We ran DFT (r2SCAN) on Sc$_3$ZnN in Imma and found that its lattice parameter a is 6.210 Å, its length of lattice vector b is 8.728 Å and its cell parameter along the c axis is 6.176 Å.
We ran hybrid DFT (HSE06) on Th$_3$N$_4$ in R-3m and found that its lattice parameter a is 3.856 Å and its cell parameter along the c axis is 27.39 Å. Experiment gives it a = 3.87, c = 27.39 Å (hexagonal).
We ran DFT (r2SCAN) on gallium incorporated on the magnesium sublattice in MgHgZn$_3$Te$_5$ in R3m (1-in-4 replacement) and found that its lattice parameter a is 4.436 Å, its cell parameter along the c axis is 54.59 Å, its mean distance between the dopant and its 4 nearest neighbours is 2.745 Å and its relative change in volume per atom is 0.270 %.
When carbon incorporated on the nitrogen sublattice (site 3 of 8) in GaAl$_3$B$_4$N$_8$ in Cm (1-in-16 replacement) is calculated with DFT (r2SCAN), the lattice parameter a is 19.40 Å, the length of lattice vector b is 2.822 Å, the cell parameter along the c axis is 5.032 Å, the mean distance between the dopant and its 2 nearest neighbours is 1.537 Å and the relative change in volume per atom is 1.018 %.